Calculated properties

[r2SCAN on HSE06 geometries] wurtzite AlN, complex formed by scandium incorporated on the aluminum sublattice and yttrium incorporated on the aluminum sublattice, charge -1, spin 1/2, about C1 symmetry, nucleus: Al with 4 N at 1.83 to 1.91 Å, 3.13 Å from the atom with the most spin: quadrupole coupling constant C_Q(²⁷Al) = 3.65 MHz, Voronoi atomic spin population ρ = 0.007 electrons
[HSE06] α-Al2O3 [R-3c], complex formed by fluorine incorporated on the oxygen sublattice and germanium incorporated on the aluminum sublattice, charge +1, spin 1/2, about C1 symmetry, nucleus: Al with 6 O at 1.86 to 1.97 Å, 3.55 Å from the atom with the most spin (remark: this charge is never the stable one): quadrupole coupling constant C_Q(²⁷Al) = 2.08 MHz, asymmetry parameter η = 0.60, Voronoi atomic spin population ρ = 0.003 electrons, l = 0 projected spin population in the atom's PAW sphere = 0.001 electrons, N_p↑ − N_p↓ in the atom's PAW sphere = 0.001 electrons, N_d↑ − N_d↓ in the atom's PAW sphere = 0.001 electrons